Computed values

Crystal, Symmetry, System, Functional, Remark, Formation energy [eV]
Ag3Cd, P63/mmc, "neutral Cd vacancy, 24-atom cell, Ag-rich", r²SCAN, -, 0.8
α-O2Te, P41212, "neutral tellurium vacancy, in the oxygen-rich limit, using a cell of 24 atoms", rSCAN, doubtful: it includes the strain energy of another functional's geometry, 2.0
monoclinic NbO5V, Cm, "neutral niobium antisite on the vanadium site, 28-atom supercell, referenced to the pure elements", r²SCAN, -, -1.4
monoclinic Ge2Sb2SnTe6, Cm, "neutral tellurium vacancy (site 6 of 6), 33-atom supercell, referenced to the pure elements", rVV10, -, 1.9
rhombohedral RhRu, R-3m, "neutral interstitial oxygen, in the rhodium-rich limit, using a cell of 32 atoms", GGA-PBEsol, -, 1.4
wadsleyite (Mg2O4Si), -, "neutral interstitial lithium, 28-atom supercell, referenced to the pure elements", GGA-PBE, doubtful: it includes the strain energy of another functional's geometry, 2.8
TaSTe, I-4m2, "neutral Ta interstitial, 24-atom cell, from the pure elements", SevenNet-0 (machine-learned potential), -, -0.3
tetragonal Fe3Mn5, I4/mmm, "neutral iron vacancy (next to 2 Fe and 10 Mn), in the manganese-rich limit, using a cell of 32 atoms", GGA-PBEsol, doubtful, 2.6
monoclinic AlB4N3P2, Cm, "neutral aluminum antisite on the phosphorus site (4-fold site), 30-atom supercell, referenced to the pure elements", GGA-PBE, doubtful: it includes the strain energy of another functional's geometry, 1.2
trigonal ordered In0.25Al0.75P, P3m1, "neutral phosphorus self-interstitial, 32-atom supercell, referenced to the pure elements", PET-OMat-S+D3(BJ) (machine-learned potential), -, 2.8
tetragonal CCr2NW2, P4mm, "neutral tungsten vacancy (next to 4 C and 1 N), 24-atom supercell, referenced to the pure elements", MACE-MPA-0 (machine-learned potential), -, 1.8
monoclinic GeN4Si2, Pm, "neutral germanium vacancy (site 2 of 2), 28-atom supercell, referenced to the pure elements", SevenNet-l3i5 (machine-learned potential), -, 8.6
zinc-blende GaAs, F-43m, "neutral Ga vacancy, 32-atom cell, As-rich", RPBE, doubtful: it includes the strain energy of another functional's geometry, 2.1
rhombohedral AlMgO4Sc, R3m, "neutral aluminum antisite on the scandium site, 28-atom supercell, referenced to the pure elements", SevenNet-l3i5 (machine-learned potential), -, 2.1
rhombohedral Ge7Si6Sn, R3, "neutral silicon vacancy (site 1 of 2), 28-atom supercell, referenced to the pure elements", GGA-PBEsol, -, 2.5
hexagonal Al9BaFe2, P6/mmm, "neutral iron vacancy, 24-atom supercell, referenced to the pure elements", revTPSS, doubtful: it includes the strain energy of another functional's geometry, 1.3
trigonal C3NbTa2, P-3m1, "neutral niobium vacancy, 24-atom supercell, referenced to the pure elements", DFT-LDA, -, 5.0
Ge2Si5, P1, "neutral Si vacancy (site 8 of 10), 28-atom cell, Ge-rich", DFT-LDA, doubtful: it includes the strain energy of another functional's geometry, 3.5
trigonal ordered In0.25Ga0.75Se0.75S0.25, P3m1, "neutral selenium antisite on the sulfur site, 32-atom supercell, referenced to the pure elements", PBE+D3(BJ), -, 0.2
rhombohedral ordered Sn0.1Ge0.6Si0.3, R3m, "neutral tin antisite on the germanium site (site 6 of 6), 30-atom supercell, referenced to the pure elements", r²SCAN, -, 0.3
Al4P3As, Amm2, "neutral P-on-As antisite, under -1.2% of biaxial strain in the (001) plane, 32-atom cell, from the pure elements", SCAN, doubtful: it includes the strain energy of another functional's geometry, -0.4
rhombohedral N2SiZn, R-3m, "neutral silicon vacancy, 28-atom supercell, referenced to the pure elements", GGA-PBEsol, -, 7.6
MgZn2O3, P1, "neutral Zn vacancy (site 1 of 4), 24-atom cell, from the pure elements", GGA-PBE, -, 5.5
orthorhombic O2Zr, Ccce, "neutral interstitial krypton, Zr-rich chemical potentials, 24 atoms per supercell, biaxial ε_∥ = +2% in (110)", DFT-LDA, doubtful: it includes the strain energy of another functional's geometry, 6.9
cubic PbSn, F-43m, "neutral lead vacancy, in the lead-rich limit, using a cell of 32 atoms", GGA-PBE, doubtful, 1.2
tetragonal Cd3O5Si, P4/nmm, "neutral oxygen vacancy (2-fold site), 36-atom supercell, referenced to the pure elements", GGA-PBE, -, 4.3
monoclinic Pt7Si8Ti, Pm, "neutral titanium antisite on the platinum site (site 3 of 7), 32-atom supercell, referenced to the pure elements", GGA-PBEsol, -, 0.4
Ag3Zn, Pm-3m, "neutral Zn-on-Ag antisite, 32-atom cell, Ag-rich", revPBE+D3(BJ), doubtful: it includes the strain energy of another functional's geometry, 0.1
GeSi5, P-3m1, "neutral Ge-on-Si antisite (site 1 of 5), 48-atom cell, Ge-rich", PBE+D2, doubtful: it includes the strain energy of another functional's geometry, 0.0
trigonal NbSSe7W3, P3m1, "neutral selenium vacancy (site 6 of 7), 36-atom supercell, referenced to the pure elements", rev-vdW-DF2, -, 3.1
trigonal ordered Cd0.75Zn0.25S, P3m1, "neutral cadmium antisite on the zinc site, 32-atom supercell, referenced to the pure elements", MACE-MPA-0+D3(BJ) (machine-learned potential), -, 0.2
4H-CSi, -, "neutral carbon self-interstitial, in the silicon-rich limit, using a cell of 72 atoms", r²SCAN+rVV10, doubtful: it includes the strain energy of another functional's geometry, 7.3